{"formula": "ordered NbAs0.5P0.5", "sg": "Imm2", "xc": "optB88-vdW", "remark": "doubtful", "DOS near EF (about ±0.2 eV) [states/eV per atom]": 0.198}